First-principles data

Task: estimate the PBE+D3(BJ) result for a sheet of Sn₃ZnO₄ [No. 25] (1 layer) (remark: doubtful).
Answer: CBM depth below vacuum 2.36 eV

Q: What does EAM (force field) give for Fe₂PtNi [No. 47]?
A: The lowest Γ-point phonon frequency excluding acoustic modes (imaginary reported as negative) is 92.78 cm^-1.

Q: What does DFT-PBEsol give for the (100) surface of BiSbSe₃ [No. 62] (17.4 Å film)?
A: The E_surf is 0.13 J m⁻².

Q: What does PBE+D3(BJ) give for Cl substituting for S in Janus PtSSe [P3m1] (1 in 9)?
A: The lattice parameter a is 3.679 Å, the unit-cell parameter c is 4.797 Å, the average of the 3 shortest interatomic distances from the doping site is 2.587 Å and the change in average atomic volume is 1.833 %.